Calculated properties

transition-state theory on optB88-vdW//r²SCAN+rVV10 predicts that HfCl4 adsorbed on a full inhibitor layer of diethyl sulfide (bound by Et2S → C2H5S* + C2H5*; 2.5 per nm²) on bare Ru(0001) surface (1.57 nm² surface unit cell) (remark: not checked against measurements; the inhibitors move aside, over an unknown barrier; with estimated vibrations) has a Arrhenius activation energy of molecular desorption (250 °C) of 1.51 eV, a log10 of the rate constant of molecular desorption in s⁻¹ (150 °C) of -0.4, a log10 of the rate constant of molecular desorption in s⁻¹ (250 °C) of 3.1 and a log10 of the rate constant of molecular desorption in s⁻¹ (350 °C) of 5.4. transition-state theory on rev-vdW-DF2//r²SCAN+rVV10 predicts that (dimethylamino)trimethylsilane adsorbed on α-cristobalite SiO2(101) with 4.9 NH2 per nm² (1.63 nm² cell) (remark: not checked against measurements; the slab has a lower form; the surface is metastable, as it has a lower form) has a Arrhenius activation energy of molecular desorption (250 °C) of 0.49 eV, a log10 of the rate constant of molecular desorption in s⁻¹ (150 °C) of 11.2, a log10 of the rate constant of molecular desorption in s⁻¹ (250 °C) of 12.3 and a log10 of the rate constant of molecular desorption in s⁻¹ (350 °C) of 13.1. transition-state theory on optB88-vdW//r²SCAN+rVV10 predicts that tricarbonyl(trimethylenemethane)ruthenium adsorbed on a full inhibitor layer of HCOOH (bound by HCOOH + NH2* → CHO2* + NH3; 4.3 per nm²) on amorphous Si₃N₄ film surface with NH₂ and NH site densities of 4.3 and 4.3 nm⁻², respectively (1.16 nm² surface unit cell) (remark: not checked against measurements; one patch of a glass that a learned potential made; the slab has a lower form; with estimated vibrations) has a Arrhenius activation energy of molecular desorption (250 °C) of 0.68 eV, a log10 of the rate constant of molecular desorption in s⁻¹ (150 °C) of 9.4, a log10 of the rate constant of molecular desorption in s⁻¹ (250 °C) of 11.0 and a log10 of the rate constant of molecular desorption in s⁻¹ (350 °C) of 12.0. transition-state theory on rev-vdW-DF2//r²SCAN+rVV10 gives MoOCl4 adsorbed on a full inhibitor layer of butylphosphonic acid (bound by BuPO3H2 → PC4H10O3* + ½ H2; 5.4 per nm²), less one molecule per cell, on bare W(110) surface (1.48 nm² surface unit cell) (remark: not checked against measurements; each molecule is taken to wait as the bound ion; the adsorbed precursor is ionized, so this holds only at about one per cell; the reference layer relaxed to a lower form; with estimated vibrations) a Arrhenius activation energy of molecular desorption (400 °C) of 2.23 eV, a log10 of the rate constant of molecular desorption in s⁻¹ (250 °C) of -5.0, a log10 of the rate constant of molecular desorption in s⁻¹ (400 °C) of -0.1 and a log10 of the rate constant of molecular desorption in s⁻¹ (550 °C) of 2.9.